First-principles data

crystal & symmetry & method & calculated bandgap energy [eV] \\
\hline
Ca$_{2}$Mn$_{3}$O$_{8}$ & R$\bar{3}$m, rhombohedral & HSE & 3.2 \\
barium tetraborate & P2$_{1}$2$_{1}$2, orthorhombic & HSE & 8.8 \\
BaGaO5ScSr & Cc, no. 9 & r²SCAN & 3.5 \\
ZnAlON & Pca2$_{1}$, orthorhombic & r²SCANh & 3.5 \\
CaSn$_{4}$Se$_{5}$ & I4/m, tetragonal & HSE & 0.6 \\
CsTiBO4 & F-43m & G0W0 with spin-orbit coupling & 6.6 \\
CaAlO(BO$_{3}$) & Pccn, orthorhombic & HSE & 6.6 \\
KNa2PO4 & Pna21 & HSE & 6.2 \\